First-principles data

r2SCAN run on Si(111), with one H on each top Si atom, then modified (added H: 5.2 per nm²), recoil ejection of SiH3 from the surface, kick along the outward normal to the group SiH3 as a whole, which has 1 Si-Si bond to the surface and whose Si lies 0.55 Å below the highest atom, 1.15 nm² cell at 0 K finished: length of its Si-Si bond to the surface (before the kick) = 2.34 Å, mean Si-H bond length within the group (before the kick) = 1.48 Å, summed Bader atomic charges of the moiety before the momentum kick = 0.04 e